{"compound": "4H-silicon carbide", "system": "interstitial Ag atom (Ag_i), net magnetization 1 μB (q = 0), 0 μB (q = -1), metastable geometry for q = 0", "method": "HISS", "remark": "one charge is never the lowest (negative U); such values missed their lab check", "0 K emission peak width (FWHM) for capture of a CBM electron by the 0 charge state [eV]": 0.40, "emission FWHM at 0 K for hole capture in charge state -1 [eV]": 0.44}
{"compound": "diamond cubic Si", "space_group": "Fd-3m", "system": "Pt on Si's site next to Sn on Si's site, net spin 1 μB at charge +1 and 0 μB at charge 0", "method": "HISS", "remark": "the spin is unsure; such values missed their lab check", "0 K emission peak width (FWHM) for capture of a CBM electron by the +1 charge state [eV]": 0.13, "emission FWHM at 0 K for hole capture in charge state 0 [eV]": 0.11}
{"compound": "monoclinic hafnium dioxide", "space_group": "P2_1/c, #14", "system": "interstitial Ti atom (Ti_i), net magnetization 1 μB (q = +3), 0 μB (q = +2)", "method": "r2SCAN meta-GGA", "remark": "the spin is unsure; the host also self-traps holes; such values missed their lab check", "emission FWHM at 0 K for hole capture in charge state +2 [eV]": 0.44}
{"compound": "beta-silicon nitride", "system": "Pt on the Si site (Pt_Si), net magnetization 0 μB (q = -2), 1 μB (q = -3)", "method": "HSE06 hybrid DFT", "remark": "the spin is unsure; such values missed their lab check", "0 K emission peak width (FWHM) for capture of a CBM electron by the -2 charge state [eV]": 0.43, "emission FWHM at 0 K for hole capture in charge state -3 [eV]": 0.44}
{"compound": "gallium(III) nitride", "system": "Ge on the N site (Ge_N), net magnetization 0 μB (q = +5), 1 μB (q = +4), metastable geometry for q = +5", "method": "HSE06 hybrid DFT", "remark": "it has rearranged away from the named sites; the same atoms are lower as another defect; one charge is never the lowest (negative U); an unsure charge correction; one charge would lose its carrier to a band; such values missed their lab check", "0 K emission peak width (FWHM) for capture of a CBM electron by the +5 charge state [eV]": 0.39}